Calculated properties

formula; symmetry; case; theory; remark; result; expt.
Ba2Ge2Te5; Pna21; -; HSE06; -; "valence band complexity factor Nv*K* from HSE06 1.6; hole mass mh along the lowest-mass direction with the HSE06 hybrid functional 1.06 mₑ; largest eigenvalue of the HSE06 hole effective mass tensor 2.50 mₑ; minimum same-k energy spacing between the topmost valence band and the next near the valence band maximum in HSE06 0.00 eV; assured Nv*K* for holes (HSE06) 1.6; assured valence-band density of states effective mass at the HSE06 level 1.86 mₑ"; -
Lu7Bi8AlO32; C2; -; r²SCAN; -; "mass density 9.56 g/cm3; ΔE vs. competing phases 42 meV per atom; cohesive energy 5.09 eV per atom"; -
stannite Cu2CdGeTe4(1 1 0) surface; -; -; r²SCAN; on (110), next to Cu; "H2 dissociation barrier starting from the gas-phase molecule at the r2SCAN level 0.601 eV; H2 dissociation barrier relative to the adsorbed molecule at the r2SCAN level 0.79 eV; H2 dissociation TS energy (r2SCAN) 0.60 eV"; -
TiMn2Al5; I4/mmm; -; r²SCAN; -; "shear modulus of elasticity 95 GPa; modulus of elasticity in tension 222 GPa"; -
CuMg2InSe4; Pmn2_1; -; r²SCAN; -; "mass density 4.42 g/cm3; ΔE vs. competing phases 21 meV per atom; cohesive energy 3.47 eV per atom"; -
orthorhombic ZnAs; -; -; r²SCAN+rVV10; -; bulk modulus 76 GPa; -
Hf3AlN; Cmcm; -; r²SCAN; -; "mass density 11.52 g/cm3; cohesive energy 6.55 eV per atom; total DOS at the Fermi energy 0.461 per eV per atom"; Hf3AlN (phase not stated): density = 11.2 g/cm³ (ceramic)
Zr6RuBi2; P-62m; -; r²SCAN; -; V/N 22.6 Å³ per atom; -
RuSi15N32; R-3; -; r²SCAN; -; "mass density 4.51 g/cm3; ΔE vs. competing phases 421 meV per atom; cohesive energy 5.30 eV per atom"; -
Ta7Nb8PtC16; P-1; -; r²SCAN; -; heat of formation -0.51 eV per atom; -
Cd4MnTe5; I-4; -; r²SCAN+rVV10; -; heat of formation -0.52 eV per atom; -
FeB-type MnB; Pnma; -; r²SCAN; -; "maximum local magnetic moment 2.15 Bohr magnetons; saturation magnetic polarisation Js 1.46 T; absolute DOS spin polarization at EF 27 %; energy gain of the FM state over the most stable alternative spin configuration 114 meV per magnetic atom"; saturation moment per atom = 0.96 μB (0 K)
ordered Ga0.5Al1.5O3; P-1; O vacancy (VO); r²SCAN, against HSE06's band edges; -; "oxygen vacancy donor level below the conduction band minimum 2.99 eV; deepest defect energy level (above the VBM or below the CBM, whichever is closer) 2.77 eV"; -
IrZn15; P-6m2; -; r²SCAN; -; "shear modulus of elasticity 50 GPa; modulus of elasticity in tension 130 GPa"; -
NiNbO4; C2/m; -; r²SCAN; -; heat of formation -2.08 eV per atom; -
zircon-type YAsO4; I41/amd; -; TASK; -; calculated Eg 5.99 eV; -
La2N2S; C2/c; -; r²SCAN; -; "mass density 5.86 g/cm3; ΔE vs. competing phases -45 meV per atom; cohesive energy 5.87 eV per atom"; -
BiAlTeO6; P312; -; DD-RSH-CAM with spin-orbit coupling; -; calculated Eg 4.16 eV; -
Cs2Hg3Se4; Ibam; -; HSE06; -; calculated Eg 2.26 eV; band gap = 2.1 eV
NiRh2O4; I4_1/amd; -; r²SCAN; -; V/N 10.9 Å³ per atom; -
Cu16FeMo7O32; P1; -; r²SCAN; -; "maximum local magnetic moment 3.12 Bohr magnetons; saturation magnetic polarisation Js 0.03 T; energy gain of the FM state over the most stable alternative spin configuration 2 meV per magnetic atom"; -
Ca4LaBi3O; P-31m; -; r²SCAN; -; calculated Eg 0.00 eV; -
Sr2Cu9Al; Cmmm; -; r²SCAN; -; "mass density 6.68 g/cm3; ΔE vs. competing phases 23 meV per atom; cohesive energy 3.61 eV per atom; total DOS at the Fermi energy 0.45 per eV per atom"; -
ordered Mg0.25Zn0.75O; Cm; -; r²SCAN; -; bulk modulus 144 GPa; -